DFT results

cubic ordered Mg₀.₁₂₅Zn₀.₈₇₅Se (#216), bismuth-on-selenium substitution, ordered alloy, 16e site, 4 Zn neighbours at a mean 2.47 Å / r2SCAN meta-GGA (remark: this charge state isn't settled) / distance from the Bi atom to its nearest neighbour, Zn (charge +2): 2.90 Å / displacement of the Bi atom from the lattice site (charge +2): 0.03 Å